Simulation summary

the CrRu<sub>2</sub>Zn(110) surface (P4/mmm) (6.1 Å film) was studied in DFT-r2SCAN, where its surface energy equals 2.49 J/m2.
Within DFT-HSE06, the LaNiCuSi<sub>2</sub>(100) surface (I-4m2) (6.1 Å film) (remark: doubtful: it includes the strain energy of another functional's geometry) is found to have a surface energy of 1.58 J/m2.
the Zr<sub>8</sub>Bi(001) surface (I4/mmm) (8.4 Å film) was studied in SOGGA (remark: doubtful: it includes the strain energy of another functional's geometry), where its surface energy equals 1.69 J/m2.
The (100) surface of LaIr2B2C (I4/mmm) (3.8 Å film) was studied in DFT-HSE06 (remark: doubtful: it includes the strain energy of another functional's geometry), where its surface energy equals 2.18 J/m2.
Within optB88-vdW, the MgLaSn(100) surface (P4/nmm) (4.6 Å film) is found to have a surface energy of 1.04 J/m2.
The (0001) surface of Au6GeBi2 (P-3m1) (11.6 Å film) was studied in SCAN+rVV10 (remark: doubtful: it includes the strain energy of another functional's geometry), where its surface energy equals 0.84 J/m2.
Within DFT-r2SCAN, the (010) surface of KMnF4 (P21/c) (3.8 Å film) is found to have a surface energy of 0.36 J/m2.
Within DFT-r2SCAN, the V<sub>5</sub>RuFe<sub>4</sub>(101) surface (P4/mmm) (8.5 Å film) (remark: doubtful) is found to have a surface energy of 2.86 J/m2.
Within rVV10, the (100) surface of Ca2ZrO4 (Pbam) (14.2 Å film) (remark: doubtful: it includes the strain energy of another functional's geometry) is found to have a surface energy of 1.65 J/m2.
The (100) surface of Pt7Ag5 (P2/m) (17.8 Å film) was studied in DFT-r2SCAN, where its surface energy equals 1.70 J/m2.
Within DFT-PBEsol, the Al<sub>5</sub>PSb<sub>4</sub>(100) surface (I-4) (14.2 Å film) is found to have a surface energy of 0.99 J/m2.
The (110) surface of In2PSb (I-42d) (6.6 Å film) was studied in r²SCAN+D3(BJ), where its surface energy equals 0.70 J/m2.